| formula | symmetry | case | method | Seebeck coefficient α for a doping density of 1e+18/cm³ at 600 K [uV/K] | Seebeck coefficient α for a doping density of 1e+19/cm³ at 600 K [uV/K] | Seebeck coefficient α for a doping density of 1e+20/cm³ at 600 K [uV/K] | Seebeck coefficient α for a doping density of 1e+21/cm³ at 600 K [uV/K] |
|---|---|---|---|---|---|---|---|
| Ag3 F1 O4 S1 | P-43m | hole carriers | HSE06+SOC | 736 | 538 | 342 | 171 |